Calculated properties

[the study of a defect in DD-RSH-CAM (with r2SCAN's lattice and size correction)] YF3 (P-3c1), Ba on the Y site: donor ionisation energy EC − ED calculated with DD-RSH-CAM = 11.14 eV, defect acceptor level above the VBM (DD-RSH-CAM) = 3.16 eV, DD-RSH-CAM depth of the defect's deepest level from the nearer band edge = 3.16 eV